## TiRuV4W2O20 in Pm
PBE results
mixing energy relative to RuV2WO10 and TiV2WO10 in the Pmn21 structure: -1.597 meV/atom